Q: What does DFT (PBE) give for KSb₅S₈ (Pc)?
A: The length of lattice vector a is 8.761 angstrom, the b-axis length is 19.709 angstrom, the cell length c is 12.634 angstrom and the unit cell parameter beta is 133.93 °.